SOGGA11 run on AlCaAsO (P6_3mc) finished: cell volume per atom = 19 A^3/atom
r2SCAN meta-GGA run on CsPSSe2 (Immm), -0.8% uniaxial strain along [100] finished: cell volume per atom = 34 A^3/atom
vdW-DF3-opt2 run on HfZr2 (P6/mmm) finished: cell volume per atom = 22 A^3/atom
HSE06 hybrid DFT run on ordered TlAuSe1.5S0.5 (Amm2), +1.2% [010] uniaxial strain finished: cell volume per atom = 28 A^3/atom
r2SCAN meta-GGA run on strontium palladium oxide (SrPdO3) (P6_3mc) finished: cell volume per atom = 14 A^3/atom
SCAN+rVV10 run on potassium indium niobium oxide (K3InNb2O8) (P-3m1) finished: cell volume per atom = 16 A^3/atom
DFT (PBEsol) run on ordered Si0.5Sn0.5 (P-6m2) finished: cell volume per atom = 27 A^3/atom
HSE06 hybrid DFT run on intermetallic Ti2LiSn (Cmmm) finished: cell volume per atom = 17 A^3/atom